{"compound": "Y0.75Pr0.25VO3", "space_group": "Pnma", "system": "random alloy", "method": "r2SCAN+U", "mean absolute μ_spin(V) in atomic spheres (4f moments not included) [Bohr magnetons]": 1.52}